Computed values

O3 Sn1 Ti1 [P-1, No. 2], Bi_{Sn} defect, substitution level 1/6 / HSE06 / lattice constant a 3.691 Å / lattice constant b 6.304 Å / lattice constant c 6.757 Å / mean distance from the doped site to its 3 nearest neighbours 2.160 Å / change in volume per atom -1.630 %
Bi1 O4 Y1 [I4_1/amd, No. 141] / TASK / mean electron mass 0.38 electron masses